Computed values

compound  symmetry  method  E_form [eV atom⁻¹]
InGaCr2O6  R3  r2SCAN+U  -2.17